Compound	System	Theory	Remark	Result
freestanding ZrO₂ membrane with (100) faces and 3 cation layers, derived from the polar oIII polymorph (Pca2_1)	bulk polarization along c, pristine surfaces	r2SCAN+rVV10	not checked against measurements; it may have no barrier to the lower form; only metastable	average cation Bader charge in cation layer 1 (counted from the surface with the higher vacuum level) 2.57 e; average cation Bader charge in cation layer 2 (counted from the surface with the higher vacuum level) 2.67 e; average cation Bader charge in cation layer 3 (counted from the surface with the higher vacuum level) 2.60 e
freestanding anatase (I41/amd) TiO₂ (100) slab with 8 cation layers	2×1 slab model with a 72 Å² cross section, 4 NH₃ added to each of its two faces	r2SCAN+rVV10	not checked against measurements	average cation Bader charge in cation layer 1 from the surface (averaged over both surfaces) 2.32 e; average cation Bader charge in cation layer 2 from the surface (averaged over both surfaces) 2.34 e; average cation Bader charge in cation layer 3 from the surface (averaged over both surfaces) 2.36 e; average cation Bader charge in cation layer 4 from the surface (averaged over both surfaces) 2.36 e
unsupported 3-cation-layer Hf₀.₅Zr₀.₅O₂ (-111) slab cleaved from the monoclinic P21/c phase	alternately stacked Hf and Zr planes, 2 F replacing one O at a coverage of 4 substitution(s) per 44 Å² cell on each face	r2SCAN+rVV10	not checked against measurements	average cation Bader charge in cation layer 1 (counted from the surface with the higher vacuum level) 2.74 e; average cation Bader charge in cation layer 2 (counted from the surface with the higher vacuum level) 2.68 e; average cation Bader charge in cation layer 3 (counted from the surface with the higher vacuum level) 2.73 e
unsupported (0001) nanosheet of 6 cation layers taken from the wurtzite polymorph of ZnO (P6_3mc)	(2×2) surface cell of 36 Å², Cl⁻ added to the positive face and H⁺ to the negative face, 4 of each	r2SCAN+rVV10	not checked against measurements	average cation Bader charge in cation layer 1 (counted from the positive polar surface) 1.26 e; average cation Bader charge in cation layer 2 (counted from the positive polar surface) 1.27 e; average cation Bader charge in cation layer 3 (counted from the positive polar surface) 1.27 e; average cation Bader charge in cation layer 4 (counted from the positive polar surface) 1.27 e; average cation Bader charge in cation layer 5 (counted from the positive polar surface) 1.27 e; average cation Bader charge in cation layer 6 (counted from the positive polar surface) 0.97 e
isolated slab of 5 cation layers cleaved from bulk Fm-3m fluorite CeO₂ parallel to (111)	3 NH₃ adsorbed on each surface per 51 Å² cell	r2SCAN+rVV10	not checked against measurements	average cation Bader charge in cation layer 1 from the surface (averaged over both surfaces) 2.37 e; average cation Bader charge in cation layer 2 from the surface (averaged over both surfaces) 2.39 e; average cation Bader charge in cation layer 3 from the surface (averaged over both surfaces) 2.39 e